hexagonal Au2Sn3 [P63/mmc] was studied in r2SCAN, where its lattice constant a equals 4.606 Å and its lattice constant c equals 13.24 Å.
The Ag(Sn) defect in trigonal TlSnGaF6 [P3] (1 in 6) was studied in r2SCAN, where its net spin moment of the cell equals 1 μB and its largest spin moment on one atom equals 0.229 μB.
Within LDA, a (11-20) slab of rhombohedral Sr2AsCl [R-3m] (6.7 Å film) is found to have a calculated band gap of 0.35 eV.
A (010) slab of monoclinic K2PbSeTe [P21/m] (6.8 Å film) was studied in TASK, where its electron affinity equals 0.88 eV.